compound	space group	case	method	result
Rh7Sr2P6	P-42_1m	(310) facet	r2SCAN	surface energy γ 1.27 J/m^2
InSc3S6	R3	-	phonons at Γ and the response to a field (r²SCAN+rVV10)	static dielectric constant ε_s (AMSET input) 20.2; effective phonon energy for polar optical scattering 43 meV